Calculated properties

rhombohedral YHI₂ in R3m / r²SCAN+D3(BJ) / length of lattice vector a 3.985 Å / lattice parameter c 23.25 Å / density ρ 5.356 g cm⁻³ / average distance from each atom to its closest neighbor 2.711 Å / mean interatomic distance between yttrium and its 3 nearest neighbouring atoms 2.301 Å